{"formula": "α-cristobalite SiO2(101) with 4.9 single silanols per nm²", "case": "reaction O-AlMeCl* + NH3 → O-AlCl(NH2)* + CH4 (co-reactant's ligand exchange; following O-H* + AlMe2Cl → O-AlMeCl* + CH4; the grafted Al is bonded to one O and one OH of the surface), 1.63 nm² cell", "xc": "ωB97M-V//r2SCAN+rVV10", "remark": "r2SCAN+rVV10 missed its lab check on barriers; the saddle covers only part of the step", "Ea from the adsorbed state [eV]": 1.47, "relative energy of the transition state (zero = separated reactants) [eV]": 0.27, "Ea,rev (from adsorbed products) [eV]": 1.26}